When ZnHg2MgTe4 (R3m, No. 160) is calculated with optPBE-vdW, the electronic density of states near the Fermi level (within about 0.2 eV) is 0.486 states/eV per atom.
When In2AgAu2Pt (R3m, No. 160) (P = 3 GPa) is calculated with r2SCAN+SOC, the electronic density of states near the Fermi level (within about 0.2 eV) is 0.369 states/eV per atom.